{"formula": "MgPb2SnSe4", "sg": "C2/m", "case": "(010) surface, 4.2 Å film", "xc": "DFT-PBEsol", "electron affinity [eV]": 3.14}
{"formula": "ZrS₂Br₂", "sg": "P-1", "case": "sheet, number of layers: 2", "xc": "HSE06+D3(BJ)", "electron affinity [eV]": 4.32}
{"formula": "ZrW2O8", "sg": "P-3m1", "case": "sheet, 1 layer", "xc": "DFT (LDA)", "electron affinity [eV]": 5.73}
{"formula": "ordered HfPtS₁.₅Se₂.₅", "case": "Te-on-S substitution (Te_S) (site 1 of 3) in a sheet, substituted fraction x = 1/9", "xc": "DFT-PBEsol", "electron affinity [eV]": 4.90}
{"formula": "In₅NP₃As", "sg": "Cm", "case": "(010) slab, thickness t = 6.1 Å", "xc": "MS1", "electron affinity [eV]": 4.18}
{"formula": "Bi₂Te₂Se", "sg": "P2₁/m", "case": "(010) slab, thickness t = 6.5 Å", "xc": "TM", "remark": "doubtful: the cell's symmetry or starting geometry may have kept it from a lower structure", "electron affinity [eV]": 4.38}
{"formula": "ordered Zr₀.₅Ti₀.₅O₂", "sg": "I4₁md", "case": "(110) slab, thickness t = 4.7 Å", "xc": "r2SCAN+rVV10", "electron affinity [eV]": 3.78}
{"formula": "CsIF₆", "sg": "R-3", "case": "(11-20) slab, thickness t = 12.2 Å", "xc": "r2SCAN+SOC", "electron affinity [eV]": 3.71}
{"formula": "GeTe", "case": "Se-on-Te substitution (Se_Te) in a sheet, dopant: Se, 25%", "xc": "DFT-HSE06", "remark": "doubtful", "electron affinity [eV]": 3.44}
{"formula": "ordered GaTe₀.₂₅Se₀.₂₅S₀.₅", "case": "Sb-on-Se substitution (Sb_Se) in a sheet, substituted fraction x = 1/4", "xc": "DFT-HSE06", "remark": "doubtful", "electron affinity [eV]": 5.12}
{"formula": "LaLuO₃", "sg": "P6₃/mmc", "case": "(11-20) slab, thickness t = 7.6 Å", "xc": "TM", "electron affinity [eV]": 1.87}
{"formula": "GaNbO₄", "sg": "I4₁md", "case": "(110) slab, thickness t = 9.3 Å", "xc": "HSEsol", "electron affinity [eV]": 4.98}